Computed values

r2SCAN run on LiCl in P63mc finished: bulk modulus = 26 GPa [experiment: LiCl (Fm-3m): bulk modulus 32.4 GPa]
r2SCAN run on W2Mo3C in P4132, spin-restricted finished: energy of formation = 0.2 eV per atom
the study of adsorption in HSE06 (starting from r2SCAN's structures) run on B2 RuAl in Pm-3m, (110) surface finished: adsorption energy of H by HSE06 = -0.96 eV, adsorption energy of CO by HSE06 = -2.358 eV, adsorption energy of H less that of CO by HSE06 = 1.40 eV
the study of adsorption in HSE06+D4 (starting from r2SCAN's structures) run on ordered ZnSe0.5S0.5 (112) surface in P-4m2 finished: adsorption energy of H by HSE06+D4 = 1.72 eV
r2SCAN+rVV10 run on Hg2Cd2ZnTe5 in C2, (30-2) surface finished: surface energy = 0.3 J/m²
r2SCAN run on MnFeSi2 in P21, (11-1) surface finished: surface energy = 2.0 J/m²
r2SCAN run on beta-zirconium monosilicide finished: mean energy of a set of vacancies = 2.39 eV
r2SCAN+rVV10, for its lowest face run on Y5GeS4 in I4/m finished: surface energy = 0.88 J/m², work function = 2.62 eV
r2SCAN run on Mg2In4Sn2As8H in Cm, spin-restricted finished: density = 4.97 g/cm³, cohesive energy = 2.90 eV/atom, states at Fermi level = 0.386 per eV per atom
r2SCAN+rVV10 run on CaTaO4 in P-1 finished: net moment = 0.0 μB per atom
band alignment in G0W0 (on r2SCAN's bands) run on Cd2Si2AsP3 in C2, (11-1) surface finished: ionisation energy by G0W0 = 6.07 eV, electron affinity by G0W0 at the most stable face = 4.08 eV
r2SCAN run on HfTi2P in P42/n finished: bulk modulus = 147 GPa
the study of a molecule's splitting in DFT (r2SCAN, on a path from the gas that only a learned potential relaxed) run on Ta4CN (111) surface in C2/m (remark: on (111)) finished: barrier to splitting gaseous H2 in r2SCAN = 0 eV
r2SCAN run on Bi3Cu4InW8O32 in P-1, (100) surface finished: surface energy = 0.5 J/m²
r2SCAN run on ordered Ag2GeTe0.25SeS1.75 in P1 finished: electronic permittivity by r2SCAN = 8.12
r2SCAN run on MnGa7Ta8F48 in P1 finished: density = 4.68 g/cm³, energy above competing phases = 52 meV/atom, cohesive energy = 5.07 eV/atom